Calculated properties

PBEsol on r²SCAN geometries predicts that an O vacancy (1.7 Å into the amorphous SiO2 from the electrode's outer plane; nearest its centre are Si at 1.1 Å, O at 1.9 Å and W at 2.0 Å) in a stack of amorphous SiO2 between W(110) electrodes with 1.8 more O per nm² (remark: atoms' shifts narrowly missed their lab check; one small model of the interface; the stack has a lower, rebuilt form) has an initial-state O 1s binding-energy shift caused by the defect (one atom 2.9 Å from the defect's centre) of 0.05 eV, an initial-state W 4f binding-energy shift caused by the defect (mean over 2 atoms 3.1 Å from the defect's centre) of 0.06 eV, an initial-state Si 2p binding-energy shift caused by the defect (one atom 3.2 Å from the defect's centre) of -0.09 eV, an initial-state Si 2p binding-energy shift caused by the defect (one atom 3.5 Å from the defect's centre) of 0.03 eV, an initial-state Si 2p binding-energy shift caused by the defect (one atom 3.6 Å from the defect's centre) of 0.03 eV and an initial-state W 4f binding-energy shift caused by the defect (mean over 2 atoms 3.8 Å from the defect's centre) of 0.06 eV.

r²SCAN on r²SCAN+rVV10 geometries gives an O atom (bonded to 3 Ta of the surface; one of 3 alike) of reacted O3 (split into 3 × O (on Ta)) on bare (110)-oriented tantalum surface (adsorbed at an areal density of 0.81/nm²) (remark: other products may be lower) a Bader charge of O (ground state) of -1.22 e, a Bader charge of O (with the core hole, counting its charge) of -0.80 e, an adsorbate's gain of Bader electrons with the core hole (which overstates the charge transfer) of 0.58 and a range of the initial-state O 1s shifts over the like atoms (highest less lowest) of 0.06 eV.

HSE06 on r²SCAN geometries predicts that the recoil ejection of HfBr2 from the surface of HfO2(-111) (monoclinic), bare then modified, O ⟶ 2 Br at 0.8 nm⁻² (HfBr2 kicked as a unit along the outward surface normal, shared ligands included, bound by 5 Hf-O and 3 Br-Hf bonds, Hf 1.98 Å below the topmost atom, 1.31 nm² supercell, T = 0 K) (remark: not checked against measurements) has a frozen-atom removal energy (to take neutral HfBr2 far away with every atom frozen) of 19.50 eV.

r²SCAN+rVV10//rev-vdW-DF2 predicts that C2H6 adsorbed on Al/Cu-terminated θ-CuAl2(101) (remark: the same calculation in rev-vdW-DF2 missed its lab check on binding energies) has a harmonic free energy of adsorption at 10 Pa (200 °C) of 0.73 eV, a harmonic free energy of adsorption at 10 Pa (300 °C) of 0.91 eV and a harmonic free energy of adsorption at 10 Pa (400 °C) of 1.08 eV.

r²SCAN ΔSCF predicts that a Ga atom (with a share of the trapped electrons; neighbours O at 1.87, 1.97 and 1.98 Å; nearest metal Zn at 2.60 Å; 1.54 Å from the defect) at an O vacancy with one H 2.0 Å away (charge -1; as H on metal; the missing O was bonded to 2 Ga and 2 Zn; the metals nearest to the vacant site are Ga at 1.5 Å, Zn at 1.6 Å, Ga at 2.0 Å, Zn at 2.7 Å and Zn at 2.8 Å) in amorphous Ga-Zn-O with Ga:Zn = 2:1 (remark: not checked against measurements; a learned potential made the glass; metals trap two of the electrons; without the cell's charged background, about 0.2 eV higher per unit of positive charge) has a core-level Ga 2p binding-energy shift (relative to its element's mean in the defect-free film) of -0.92 eV.

ωB97X-D3(BJ) gives the gas-phase protolysis TiHCpCl2 + H2 → TiH2CpCl + HCl a reaction entropy at 298 K and 1 bar of 31.0 J/(mol K) and a zero-point contribution to the reaction enthalpy of 2.1 kJ/mol.

HSE06 ΔSCF on r²SCAN+rVV10 geometries gives a V atom (in ClHO2V; bonded to 2 O and Cl, and to O of the surface) of the adsorbed product of the step O-VOCl2* + H2O → O-VOCl(OH)* + HCl (earlier: VOCl3 binds at O-H and loses Cl as HCl) on α-cristobalite SiO2(101) with 4.9 single silanols per nm² (coverage 0.61 per nm²) (remark: its lab check passed, but had no case like this; its calibration, in a metal, may not carry over; the product may have lower forms; less sure, as electrons probably drifted into a level that the hole pulls down; less sure for a transition metal in a compound) a core-level V 2p3/2 binding energy (from the vacuum level of the adsorbate-free surface, calibrated to one measured line) of 523.66 eV.

RPBE//rev-vdW-DF2 predicts that the reaction Ru(CH2CHCHCH2)(PhEt)(g) + 26/3 O3(g) → Ru(s) + 12 CO2(g) + 6 H2(g) + 2 H2O(g) (PhEt: ethylbenzene) (remark: this method missed its lab check, putting depositions too far uphill) has an electronic reaction energy of -64.60 eV, a reaction free energy with each gas at 1 bar (200 °C) of -71.61 eV, a reaction free energy with each gas at 1 bar (300 °C) of -72.93 eV and a reaction free energy with each gas at 1 bar (400 °C) of -74.25 eV.

r²SCAN+rVV10 on r²SCAN geometries gives an extra W atom in ordinary-density amorphous SiO2 built by bond switching (most stable site in each amorphous cell, cell-averaged) (remark: not checked against measurements; the glass is a bond-switching model) a transition level above valence band (+3/+2) of 0.57 eV, a transition level above valence band (+2/+1) of 2.10 eV and a transition level above valence band (+1/0) of 3.14 eV.

HISS gives a Sb-for-Zr substitution in monoclinic zirconium oxide (spin state with total moment 1 μB for defect charge 0 and 0 μB for defect charge -1) (remark: one charge is never the lowest (negative U); the host also self-traps holes; such values missed their lab check) a vertical emission energy if radiative (hole capture at charge -1) of 2.10 eV and a vertical photoionization energy (hole release from charge 0) of 4.71 eV.

PBEsol on HSE06 geometries gives a P–Mn defect pair (P_N–Mn_Ga) in wurtzite gallium(III) nitride (charge +1, spin 3/2, about Cs symmetry, nucleus: Ga with 4 N at 1.92 to 1.99 Å, 2.92 Å from the atom with the most spin) (remark: the isotropic part lacks core polarization) an isotropic ⁶⁹Ga hyperfine coupling a of 21.1 MHz and an axial ⁶⁹Ga hyperfine coupling b (A∥ = a + 2b) of 1.40 MHz.

r²SCAN predicts that indium(III) arsenide (InAs) (F-43m, cubic) ((111)[11-2] shear superimposed on a constant hydrostatic tensile stress of 2 GPa, other stress components relaxed, stress and strain relative to the hydrostatic state) has a distance between the In-As neighbours that the load stretches most (at 38.5% shear strain) of 2.770 Å, a distance between the In-As neighbours that the load stretches most (at 42% shear strain) of 2.782 Å, a distance between the In-As neighbours that the load stretches most (at 45.5% shear strain) of 2.792 Å and a distance between the In-As neighbours that the load stretches most (at 49% shear strain) of 2.803 Å.

r²SCAN gives substitutional Co on Mo sites at the (114)[1-10] symmetric tilt grain boundary of C11b-MoSi2 (solute on the Mo site 2.1 Å away from the interface plane, boundary area of 0.81 nm² per solute atom) (remark: not checked against measurements) a segregation energy from a substitutional site in bulk MoSi2 (negative if bound) of -1.24 eV.

HSE06 on r²SCAN geometries predicts that an O atom (bonded to 1 In and 2 Ga; to 2 In and 2 Ga without the defect; 3.07 Å from the defect) at an O vacancy with one H 2.3 Å away (charge -1; as H on metal; the missing O was bonded to 1 In, 2 Ga and 1 Zn; the metals nearest to the vacant site are Ga at 1.6 Å, In at 1.7 Å, Ga at 2.5 Å, Zn at 2.6 Å and In at 3.7 Å) in amorphous InGaZnO_x (In/Ga/Zn molar ratio 1/2/1) (remark: such values missed their lab check; a learned potential made the glass; metals trap two of the electrons, and in HSE06 such forms are almost never as stable as charge +1) has a quadrupole coupling C_Q of ¹⁷O of 4.35 MHz.

GGA-PBEsol predicts that the band of the antisymmetric N-H stretch of weakly hydrogen-bonded NH2 bonded to Si (2 modes per cell) at the reacting site after the step N-H* + Mo(NtBu)2(NMe2)2 → N-Mo(NtBu)2(NMe2)* + HNMe2 on β-Si3N4(0001) with 6.0 NH2 and 6.0 NH per nm² (1.5 nm² cell) (remark: such values missed their lab check in r2SCAN+rVV10; the product may have lower forms) has a harmonic wavenumber (intensity-weighted mean) of 3495 cm-1.

harmonic transition-state theory on r²SCAN+rVV10//rev-vdW-DF2 predicts that the elementary step Ta(CH3)3(NH2)Cl2(ad) → Ta(CH3)2(NH2)Cl2(ad) + CH3(ad) on ε-TaN(10-11) terminated by N atoms (remark: the same calculation in rev-vdW-DF2 missed its lab check on barriers; a bond is so stretched that an adsorbate may be little more than its pieces; no saddle was found on the path; further bonds break past the saddle) has a log10 of the backward rate constant in s⁻¹ (300 °C, per site at unit coverages) of -7.5.

r²SCAN+rVV10 on r²SCAN geometries predicts that cleavage through a sheet of Ru on Cu sites in the (111) plane of copper (Cu) (Fm-3m, cubic) (ruthenium sheet concentration 9.04/nm², equivalent to 1 in every 2 primitive planar cells, neutral supercell, split at an interlayer distance of 2.06 Å) (remark: the same calculation in r2SCAN missed its lab check) has a change in the relaxed work of separation per Ru atom (its segregation energy from the crystal to the new surface, negative if it embrittles) of 0.25 eV and a relative change in the relaxed work of separation (from the pure crystal's) of 9.7 %.

PBEsol on r²SCAN+rVV10 geometries gives a shorted capacitor of wurtzite AlN (0001) between Pt(111) electrodes (8 cation planes thick, fcc Pt strained to fit the film, abrupt single-domain model, with 1/3 N added for each outermost cation at its top interface, polarized away from the top interface) (remark: not checked against measurements; an electrode reconstructed; an electrode reconstructed in the reference capacitor) a shift of the top interface's electron barrier from the stoichiometric interface's of -0.84 eV.

DD-PBE0 on HSE06 geometries predicts that a vacancy–Ca defect pair (V_O–Ca_Al) in corundum (aluminium oxide) (charge +2, spin 1/2, about C1 symmetry, nucleus: O with 4 Al at 1.86 to 2.00 Å, 2.61 Å from the atom with the most spin) has an isotropic ¹⁷O hyperfine coupling a of -2.78 MHz, an axial ¹⁷O hyperfine coupling b (A∥ = a + 2b) of -4.65 MHz, a quadrupole coupling eQVzz/h of ¹⁷O of 2.37 MHz and a net spin on the atom (in its Voronoi cell) of 0.023 electrons.

B3LYP-D4/C-PCM predicts that the fifth transition state in the aqueous cleavage of the Si-O bond of SiF3-OGa(OH)2(H2O) (a cluster model of a silicate of Ga) by H3PO4 (3 further explicit waters, etchant at 1 mol/L, associative path; at this point: Si-O breaks) has a Si-O distance (bond to the leaving group) of 2.911 Å and a magnitude of the imaginary frequency of 63 cm-1.

HSE predicts that a Re-for-Zn substitution in ordered Mg0.5Zn0.5Se (P-4m2, tetragonal) (ordered phase of the alloy) (remark: spin-orbit coupling matters here, and is left out; less sure for a partly filled d or f shell; the host's gap may be too narrow) has a transition level above valence band (+2/+1) of 0.83 eV, a transition level below conduction band (+2/+1) of 2.11 eV, a transition level above valence band (+1/0) of 1.42 eV and a transition level below conduction band (+1/0) of 1.53 eV.

binary-encounter-Bethe (BEB) theory on G0W0 levels//ωB97X-D3(BJ) gives gaseous ReO3 (name: rhenium trioxide) (remark: not checked against measurements) a total electron-impact ionization cross section at 12 eV of 0.0360 Å², a total electron-impact ionization cross section at 15 eV of 0.608 Å², a total electron-impact ionization cross section at 20 eV of 2.44 Å², a total electron-impact ionization cross section at 30 eV of 5.16 Å², a total electron-impact ionization cross section at 50 eV of 7.78 Å² and a total electron-impact ionization cross section at 70 eV of 8.66 Å².

GGA-PBEsol predicts that the band of the Ge-H stretch of GeH bonded to three Si (one mode per cell) at the reacting site before the step O-H* + MoO2Cl2 → O-MoO2Cl* + HCl on Si0.5Ge0.5(100), with OH on each dimer's Si and H on its Ge, on alternate sides of the row (1.2 nm² cell) (remark: not checked against measurements; one random arrangement of the alloy; rough, from few k-points) has an infrared intensity (per cell, summed over both in-plane directions) of 80 km/mol.

binary-encounter-Bethe (BEB) theory on G0W0 levels//ωB97X-D3(BJ) gives gaseous CHFClBr (name: bromochlorofluoromethane) (remark: not checked against measurements) an electron-impact ionization rate coefficient (Maxwellian electrons, kT = 2 eV) of 1.8e-16 m³/s, an electron-impact ionization rate coefficient (Maxwellian electrons, kT = 3 eV) of 1.8e-15 m³/s, an electron-impact ionization rate coefficient (Maxwellian electrons, kT = 5 eV) of 1.3e-14 m³/s and an electron-impact ionization rate coefficient (Maxwellian electrons, kT = 10 eV) of 6.9e-14 m³/s.

HSE gives an Au-for-Mg substitution in periclase (magnesia) (charge +2, spin 1/2, about D4h symmetry, nucleus: O with 1 Au at 2.02 Å and 5 Mg at 2.15 to 2.26 Å, 2.02 Å from the atom with the most spin, mean of 4 alike) an isotropic ¹⁷O hyperfine coupling a of -8.06 MHz, an axial ¹⁷O hyperfine coupling b (A∥ = a + 2b) of -5.29 MHz, a quadrupole coupling eQVzz/h of ¹⁷O of -8.76 MHz, a field-gradient asymmetry η of 0.01, a net spin on the atom (in its Voronoi cell) of 0.025 electrons and a net s spin on the atom (in its PAW sphere) of 0.001 electrons.

r²SCAN ΔSCF gives a P–F defect pair (P_Si–F_O) in zircon (ZrSiO4) (charge 0, atom: F with 2 Zr at 2.08 to 2.22 Å and 2 O at 2.41 to 2.47 Å, part of the defect) (remark: such values missed their lab check, which had only other elements) a core-level F 1s binding-energy shift (relative to F on O's site at charge +1) of -3.29 eV, an initial-state part of the F 1s shift (relative to F on O's site at charge +1) of -2.83 eV and a final-state (screening) part of the F 1s shift (relative to F on O's site at charge +1) of -0.46 eV.

PW6B95-D3(BJ)//ωB97X-D3(BJ) gives CoCl2 + Si2H6 → Co(SiH3)Cl + SiH3Cl (silylation, gas phase) (remark: not checked against measurements) a reaction enthalpy at 298 K of 53.3 kJ/mol.

r²SCAN+rVV10 predicts that hexagonal La2O3 (0001), bare before modification, with 3.3 O/nm² substituted by 2 F each (periodic surface cell, 1.20 nm² in area) (remark: a rebuilt layer, which a real surface needn't reach; from a provisional projection) has a mean F-La ICOHP (added F bonded to 3 La) of -2.41 eV and a mean F-La bond order ICOBI (added F bonded to 3 La) of 0.27.

r²SCAN gives an O atom (bonded to 1 In and 2 Zn at 1.92 to 2.06 Å) in amorphous InGaZnO_x (In/Ga/Zn molar ratio 5/1/6) (pristine, quenched model 5) (remark: such values missed their lab check; a learned potential made the glass) a quadrupole coupling C_Q of ¹⁷O of 4.82 MHz and a field-gradient asymmetry η of 0.45.

HSE06-D3(BJ) on r²SCAN+rVV10 geometries predicts that one B guest atom on free-standing monolayer 1H-MoS2 with a top-and-bottom pair of V_S (closest possible) (remark: r2SCAN+rVV10 missed the one such barrier measured; bonds of the sheet break open; partly strain, at r2SCAN+rVV10's lattice constant) has an energy relative to the free atom (at the transition state for passing through) of -5.30 eV and an energy relative to an adatom on the pristine sheet (at the transition state for passing through) of -2.34 eV.

r²SCAN on HSE06 geometries predicts that an O–Al defect pair (O_C–Al_C) in cubic diamond (carbon) (charge 0, spin 1/2, about Cs symmetry, nucleus: C with 4 C at 1.53 to 1.55 Å, 2.34 Å from the atom with the most spin) (remark: in a test radical the isotropic part was over 25% off the all-electron value) has an isotropic ¹³C hyperfine coupling a of 31.7 MHz and an axial ¹³C hyperfine coupling b (A∥ = a + 2b) of 3.62 MHz.

BEEF-vdW on rev-vdW-DF2 geometries gives an ordered monolayer of the carboxylic acid C11H5F17O2 (R-COOH → RCOO* + ½ H2, R = 1H,1H,2H,2H-perfluorodecyl) on bare Nb(110) (2.61 molecules per nm², 1 per cell) (remark: not checked against measurements; a carboxylate has bent over, and binds through its carbon too) a reaction energy per molecule (from the uncoated surface and the gas, negative if favourable) of -3.42 eV.